## a free-standing (011) film of 8 cation layers cut from polar orthorhombic (Pca21) Hf0.5Zr0.5O2, polar axis c, Hf and Zr in alternate planes, bare
r²SCAN on r²SCAN+rVV10 geometries results
remark: not checked against measurements
total energy of the corresponding bulk phase relative to the bulk m-phase (P21/c): 54.6 meV per cation